First-principles data

formula & symmetry & system & functional & remark & result \\
\hline
orthorhombic Ba$_2$CO$_4$ & #62 & element: O, temperature: 1200, vacancies: 2 & PET-MAD corrected by r2SCAN, by classical dynamics & an upper limit, from simulated cells that differ widely & base-10 logarithm of the oxygen tracer diffusivity D* (or its upper bound) at 1200 K and 2% vacancies on the O sublattice, by MD using a DFT-corrected machine-learning potential -7.94 cm²/s \\
orthorhombic calcium titanate & - & element: O, temperature: 1200, vacancies: 2 & PET-MAD corrected by r2SCAN+U, by classical dynamics & - & base-10 logarithm of the oxygen tracer diffusivity D* (or its upper bound) at 1200 K and 2% vacancies on the O sublattice, by MD using a DFT-corrected machine-learning potential -6.41 cm²/s; log₁₀ of the 1200 K O ionic conductivity σ (O vacancy fraction 2%, may be an upper limit) -0.87 log₁₀ of S/cm; activation energy of oxygen self-diffusion with 2% vacancies on the oxygen sublattice from molecular dynamics with a DFT-corrected interatomic potential 0.49 eV \\